Computed values

[PBEsol] Si(110) with adsorbed H covering the rest of the surface, band of the Si-H stretch of SiH bonded to Ge and two Si (one mode per cell) beside the reacting site before the step Si2H6(g) → Si2H5* + H* (at two bonded surface atoms (bare Si and bare Ge)), 1.3 nm² cell (remark: not checked against measurements; rough, from few k-points): in-plane IR intensity per cell (x + y) = 61 km/mol